Computed values

Calculations on Al2As3In(010) in Cc, monoclinic (18.5 Å film) with AM05 yield an ionization energy of 5.03 eV. With GGA-PBEsol, we obtain for Ge substituting for As in ErPdAsP in P4/nmm (25% Ge) a lattice constant a of 3.887 Å, a lattice constant c of 9.466 Å, a mean distance from the doped site to its 8 nearest neighbours of 2.872 Å and a change in volume per atom of -0.090 %. Calculations on Cd2NbO7Ta in Cm, monoclinic with SevenNet-l3i5 (machine-learned potential) yield a volume of 16.1 Å³ per atom. Calculations on Mn on the Ti site (Mn_Ti) in Co2NiSi5Ti in P3m1, trigonal (1 in 4) with GGA-PBEsol yield a density of states within about 0.4 eV of the Fermi level of 0.378 states/eV per atom, a spin polarisation near the Fermi level of 1.20 %, a net spin moment of the cell of 1.108 μB and a largest spin moment on one atom of 1.511 μB.